Calculated properties

Calculations on the reaction Si-O + CH3OH → Si-OCH3 + H-O of one molecule with one Si-O bond in organosilicate glass (SiCOH) with one methyl group to each Si (modelled as Si22C22O33H66) (at one 1.64 Å bond picked for a low transition state, with the attacked Si bonded to 3 O and 1 C, and the leaving O to 2 Si at an angle of 127° to the bond, in the product) with r2SCAN+rVV10 (remark: the glass is a bond-switching model) yield a Si–O distance for the scissile bond (attacked to departing atom) of 3.23 Å, a Si–O distance (attacked atom to the molecule's O) of 1.66 Å, an O(molecule)–H(transferred) distance of 1.72 Å and a distance between the leaving O and the transferred H of 0.98 Å.
Calculations on the reaction Si-O + H2 → Si-H + H-O of one molecule with one Si-O bond in ZrSiO₄ in non-crystalline form (one representative 1.65 Å bond, the attacked silicon having 4 O neighbours and the leaving O having 1 Si and 2 Zr neighbours at 98° and 139° from the bond, pre-reaction complex) with r2SCAN+rVV10 (remark: a learned potential made the glass) yield a Si–O distance for the scissile bond (attacked to departing atom) of 1.64 Å, a distance from the molecule-derived attacking H to the attacked Si site of 3.39 Å, a distance d(H–H) between the molecule's attacking atom and the atom being transferred of 0.75 Å and a distance between the leaving O and the transferred H of 4.64 Å.
With r2SCAN+rVV10, we obtain for the reaction Si-O + HCl → Si-Cl + H-O of one molecule with one Si-O bond in SiO₂ (amorphous, densified) (encounter complex before reaction at one typical 1.63 Å bond, first shell of attacked Si: 4 O, of departing O: 2 Si, angle at O 124°) (remark: the glass is a bond-switching model) a Si–O distance for the scissile bond (attacked to departing atom) of 1.62 Å, a Si–Cl distance (attacked atom to the molecule's Cl) of 3.36 Å, a Cl(molecule)–H(transferred) distance of 1.30 Å and a distance between the leaving O and the transferred H of 3.01 Å.
Calculations on the reaction Si-O + HCl → Si-Cl + H-O of one molecule with one Si-O bond in amorphous HfSiO4 (at one 1.57 Å bond picked for a low transition state, with the attacked Si bonded to 4 O, and the leaving O to 1 Si and 1 Hf at an angle of 163° to the bond, in the product) with r2SCAN+rVV10 (remark: a learned potential made the glass; other bonds change too; the molecule splits at another bond first; the attacked bond doesn't fully break) yield a Si–O distance for the scissile bond (attacked to departing atom) of 1.72 Å, a Si–Cl distance (attacked atom to the molecule's Cl) of 2.15 Å, a Cl(molecule)–H(transferred) distance of 3.65 Å and a distance between the leaving O and the transferred H of 0.99 Å.